rMGGAC run on O [P4₂/mnm] finished: magnetic moment = 1.00 μB/atom
DFT-PBEsol run on CdRhNiTl [F-43m] finished: volume = 15.9 Å³/atom
TPSS run on IrMo₃ [Pm3̄n] finished: density of states within about 0.2 eV of the Fermi level = 1.137 states/eV per atom
DFT-PBEsol run on Cu₂O [Pn3̄m], +1.5% strain applied along the [111] axis finished: energy relative to the unstrained cell = 0.099 meV/atom, uniaxial stress, positive in tension = 0.163 GPa
DFT-PBEsol run on PtCo₃Mo₂ [P6̄m2] finished: elastic constant C13 = 154.5 GPa, elastic constant C33 = 454.5 GPa, elastic constant C44 = 92.55 GPa, largest spin moment on one atom = 1.043 μB, Poisson's ratio (Hill average) = 0.340, longitudinal speed of sound in a polycrystal = 5.559 km/s
DSH run on Na2SeI4 [I4/mmm] finished: calculated smallest direct gap = 3.081 eV
DFT-PBEsol run on RbAlTe2 [I4/mcm] (remark: without LO-TO splitting) finished: highest zone-center phonon = 337 cm-1
DFT-r2SCAN run on SnCdAsSb [Cc] finished: lattice constant a = 8.993 Å, lattice constant b = 8.995 Å, lattice constant c = 7.639 Å, density = 5.634 g/cm³, mean distance to the nearest neighbour = 2.690 Å, β of the conventional cell = 125.3 °
HSEsol run on CdPd₅P [P4/mmm] finished: calculated band gap = 0.00 eV
mTASK run on PdPt₆Ti [P4/mmm], ε_biax = +2% in the (001) plane, all other strains zero finished: density of states within about 0.2 eV of the Fermi level = 0.865 states/eV per atom
r²SCAN+D3(BJ)-ATM run on AuTi₃N [Pm3̄m], ε_biax = +3% in the (001) plane, all other strains zero finished: magnetic moment = 0.22 μB/atom
DFT-r2SCAN run on Ga₄CdZnO₈ [C2/m] finished: lattice constant a = 10.25 Å, lattice constant b = 6.046 Å, lattice constant c = 5.900 Å, density = 6.411 g/cm³, mean distance to the nearest neighbour = 1.930 Å, β of the conventional cell = 124.1 °
DFT-HSE06 run on VNiSi [Imma] finished: elastic Debye temperature = 677.1 K
r²SCAN+D3(BJ) run on Al₂Zn₂Se₃Te₂ [P3̄m1] finished: electron effective mass = 0.31 m_e
DFT-HSE06 run on AgZn2InO4 [I-42m] finished: formation energy = -1.17 eV/atom
MEAM (force field) run on Ni₃CoCr [Cm] finished: bulk modulus = 191 GPa
DFT-r2SCAN run on In₂Rh [I4/mcm] (remark: doubtful) finished: volume = 21.1 Å³/atom
DFT-PBEsol run on Cd2HgZnSe4 [P3m1] finished: bulk modulus = 54 GPa
PET-OMAD-S (machine-learned potential) run on NbZrAs [I4/mmm], ε_biax = -0.8% in the (001) plane finished: volume = 17.8 Å³/atom
DFT (LDA) run on MoV₃Se₂Te₆ [P3m1], same cell size and shape as W₃MoSe₂Te₆ finished: density of states within about 0.4 eV of the Fermi level = 0.702 states/eV per atom, spin polarisation near the Fermi level = -5.67 %, largest spin moment on one atom = 0.566 μB
DFT-PBEsol run on KScS2 [P-3m1] (remark: without LO-TO splitting) finished: highest zone-center phonon = 339 cm-1
DFT-r2SCAN run on Rh₂Y₂Mg [Immm] finished: volume = 20.8 Å³/atom
DFT-PBEsol run on MgAuZn2 [I4/mmm], on the lattice of MgPdZn2 finished: lowest optical phonon at the zone centre (negative if imaginary) = 112.7 cm⁻¹
DFT-HSE06 run on ZnLiSO₄F [C2/c] finished: lowest optical phonon at the zone centre (negative if imaginary) = -152.1 cm⁻¹
MS-PBEl run on KY2F7 [Cmmm] finished: formation energy = -3.83 eV/atom
PBEsol+DMFT run on Zn₈Ni [I4/mmm] finished: calculated band gap = 0.00 eV
r²SCAN+rVV10 run on Ti₂WC₃ [Amm2] (remark: doubtful: it includes the strain energy of another functional's geometry) finished: formation energy = -0.19 eV/atom
DFT-HSE06 run on ZnIn4P4S [R3m] finished: volume = 24.7 Å³/atom
DFT-r2SCAN run on Zn₃MgSi₄As₈ [P1] finished: density = 4.399 g/cm³, mean distance to the nearest neighbour = 2.384 Å, lattice constant a = 6.503 Å, lattice constant b = 6.778 Å, lattice constant c = 7.984 Å, mean distance from Mg to its 4 nearest neighbours = 2.571 Å
PET-OMat-S (machine-learned potential) run on AlGaSc₃N₅ [I4mm] finished: volume = 10.7 Å³/atom
DFT-HSE06 run on Zn₄SnSSe₄ [R3m] finished: formation energy = -0.71 eV/atom
DFT-HSE06 run on In4NPAs2 [R3m] finished: density of states within about 0.2 eV of the Fermi level = 0.058 states/eV per atom, shear modulus (Hill average) = 28.75 GPa, Young's modulus (Hill average) = 75.83 GPa, elastic constant C11 = 107.1 GPa, elastic constant C12 = 52.28 GPa, elastic constant C13 = 42.99 GPa